- amorphous InGaZnO4 (cooled at 3 K/ps), O atom (bonded to 1 In, 2 Ga and 1 Zn; 2.77 Å from the defect) at an O vacancy holding one H (charge -1; as H on metal; the missing O was bonded to 3 In; nearest metals In at 1.6 Å, In at 2.1 Å, In at 2.2 Å, Ga at 2.9 Å and Ga at 3.5 Å): DFT (r2SCAN) (remark: such values missed their lab check; a learned potential made the glass; metals trap two of the electrons, and in HSE06 such forms are almost never as stable as charge +1) ¹⁷O quadrupolar coupling constant C_Q 4.90 MHz, electric field gradient asymmetry parameter 0.52